At the DFT-r2SCAN level, TlNbB2O6 [Pna21] shows an E_form of -2.5 eV/atom.
At the DFT-r2SCAN level, Sc10RuSn5N [Cm] shows a volume per atom of 21 Å³/atom.
According to DFT-r2SCAN, HfC [P6_3/mmc] has a D_calc of 12.26 g/cm^3, an energy above the lowest-energy combination of other phases of 287 meV atom⁻¹, an E_coh per atom of 7.79 eV/atom and a D(EF) of 0.16 per eV per atom. In the lab, HfC (NaCl type, Fm-3m) shows a density of 12.52 g/cm³ (X-ray). In the lab, HfC (NaCl-type, Fm-3m) shows a cohesive energy of 7.985 eV per atom.
At the r²SCAN+rVV10 level, Ba3TaAs3Se [R3m] shows a D_calc of 5.84 g/cm^3, an energy above the lowest-energy combination of other phases of 188 meV atom⁻¹ and an E_coh per atom of 4.60 eV/atom.
At the r²SCANh level, Be11NiSe12 [Fdd2] shows a largest atomic magnetic moment of 1.49 μB, a μ0M of 0.00 T and an energy gain of the FM state over the most stable alternative spin configuration of -2 meV per magnetic atom.
At the DFT-HSE06 level, K2TaNbO6 [Amm2] shows an E_form of -2.7 eV/atom.
At the DFT-r2SCAN level, the (001) face of Ca2CuO3 [Immm] shows an ionization potential (IP) of 3.2 eV.
According to DFT-r2SCAN, TlW2O6 [Cmmm] has a volume per atom of 15 Å³/atom.
According to r²SCAN+rVV10, Cs2AgVSe4 [Fddd] has a shear elastic modulus of 6 GPa and an elastic modulus of 15 GPa.
According to r²SCAN+rVV10, LiCu4Mg9BeGa5Te20 [I-4] has a volume per atom of 30 Å³/atom.
According to DFT-r2SCAN, Hf3Pt2CuInGe2 [P3m1] has a shear elastic modulus of 68 GPa and an elastic modulus of 177 GPa.
According to DFT-r2SCAN, Cs3Ga13As10 [P42/mmc] has a volume per atom of 24 Å³/atom.